- Ga$_{3}$AsO$_{6}$ (P$\bar{3}$): r2SCAN+D4 lowest optical vibration at Γ 18 cm⁻¹, highest vibration at Γ, with the longitudinal shift 782 cm⁻¹, least principal static permittivity 7.57
- CuGe$_{2}$P$_{3}$ (Cc): r2SCAN+rVV10 lowest optical vibration at Γ 80 cm⁻¹, highest vibration at Γ, with the longitudinal shift 410 cm⁻¹